Calculated properties

Sc-Zr-Zn-In compound Sc8Zr2ZnIn (I4/mmm)
functional: hybrid DFT (HSE06)
formation energy: -0.12 eV per atom

SrNiO3 (P63mc)
functional: PBEsol+U
remark: without LO-TO splitting
maximum zone-center phonon frequency (no LO-TO splitting): 665 cm⁻¹